Calculated properties

| formula | symmetry | system | method | result |
|---|---|---|---|---|
| orthorhombic YReRu2Si2 | Cmmm | -2% [100] uniaxial strain | PBE | a-axis length 5.468 Å; b lattice parameter 9.372 Å; length of lattice vector c 3.802 Å; crystal density 9.093 g/cm3; nearest-neighbor distance averaged over all atoms 2.562 Å; minimum first-shell coordination distance d_min of Re 2.495 Å |
| monoclinic ordered W0.75Mo0.25Ge0.25Si1.75 | Pm | - | r2SCAN | a-axis length 4.540 Å; b lattice parameter 4.563 Å; length of lattice vector c 7.892 Å; crystal density 9.310 g/cm3; nearest-neighbor distance averaged over all atoms 2.586 Å; β (conventional cell) 90.30 degrees |
| CeFeCoGe2 | I-4m2 | - | PBEsol | a-axis length 3.993 Å; length of lattice vector c 9.868 Å; crystal density 8.448 g/cm3; nearest-neighbor distance averaged over all atoms 2.472 Å |
| CuAu-ordered Al0.5Ga0.5N | - | (001) biaxial strain, ε = +1% | PBEsol | a-axis length 3.174 Å; length of lattice vector c 4.374 Å; crystal density 4.701 g/cm3; nearest-neighbor distance averaged over all atoms 1.914 Å; minimum first-shell coordination distance d_min of Al 1.901 Å; largest Al–ligand distance in the first coordination shell 1.901 Å |